| formula | case | theory | remark | energy of adsorption, negative when adsorption is favorable [eV] |
|---|---|---|---|---|
| phenol adsorbed on amorphous SiO2 with 4.1 OH per nm² | adsorbed without dissociation, 0.69/nm² | HSE06-D3//r²SCAN+rVV10 | the same calculation in r2SCAN+rVV10 missed its lab check; one small patch, and a learned potential made the glass; the surface is metastable, as it has a lower form | -1.21 |